First-principles data

Calculations on the (11-20) surface of CaMgSi in P-6m2 (11.4 Å film) with DFT (PBE) (remark: doubtful: it includes the strain energy of another functional's geometry) yield a surface energy of 0.85 J/m2.

Calculations on K3Na in Fm-3m with DFT (PBEsol) yield a volume of 60.4 Å³/atom.